Simulation summary

HSE predicts that Cu substituting for Co in CoSnF6 [R-3] (1 in 4) (remark: doubtful: it includes the strain energy of another functional's geometry) has a substitution energy E_sub of 2.48 eV.